[DFT (PBEsol)] HgCd3Te4 (P3m1), substitutional bismuth on the mercury site (BiHg) (site 1 of 2), dopant: Bi, 16.7%: lattice constant a = 4.616 Å, lattice constant c = 30.23 Å, mean distance from the doped site to its 4 nearest neighbours = 3.034 Å, change in volume per atom = 1.518 %
[PET-MAD-S 1.6 (machine-learned potential)] In2Mg5 (C2/m) (remark: doubtful): volume = 23 Å³/atom
[DFT (PBE)] HgCdS2(11-20) slab (R3m), 8.4-Å-thick slab: electron affinity = 4.7 eV
[DFT (PBEsol)] B20 chromium monosilicide: formation energy = -0.4 eV/atom; vs expt.: formation enthalpy -15 kcal/mol, or -0.325 eV/atom (298 K)
[DFT-LDA] MoWSi4, film with its surfaces parallel to the (100) planes, thickness ≈ 8 Å, indexed as {001} in the underlying tetragonal cell, As substituted for the outermost Si: density of states within about 0.2 eV of the Fermi level = 0.742 states/eV per atom
[HSEsol] tungsten sulfoselenide, two-dimensional crystal (remark: doubtful): electron affinity = 3.4 eV
[DFT (PBEsol)] ZnMgO2 (P3m1), neutral antisite magnesium on the zinc sublattice (MgZn), supercell of 36 atoms: mean outward shift of the defect site's first shell of neighbours = -0.005 Å, largest shift of a host atom = 0.028 Å
[optB88-vdW] SnSSe (P3m1), two-dimensional crystal, N = 3 layers (remark: doubtful): electron affinity = 5.8 eV
[DFT (PBEsol)] SiGe5N8 (Pm), substitutional boron on the germanium site (BGe) (site 3 of 5), sublattice concentration 1/10: lattice constant a = 7.903 Å, lattice constant b = 3.008 Å, lattice constant c = 7.879 Å, mean distance from the doped site to its 4 nearest neighbours = 1.605 Å, change in volume per atom = -3.817 %
[DFT (PBEsol)] GePb3C3Sn (P3m1): lattice constant a = 3.853 Å, lattice constant c = 12.86 Å, density = 8.523 g/cm³, mean distance to the nearest neighbour = 2.306 Å, shortest distance between two atoms = 2.182 Å
[RPBE] rutile iridium oxide, neutral hydrogen at an interstitial site (H_i), supercell of 24 atoms: density of states within about 0.4 eV of the Fermi level = 0.439 states/eV per atom
[HSE06 hybrid DFT] Al2Ga3P4As (Imm2), neutral missing gallium atom (VGa) (next to 1 As and 3 P), supercell of 30 atoms: calculated widest gap near the Fermi level = 1.518 eV, calculated gap between filled and empty levels = 0.000 eV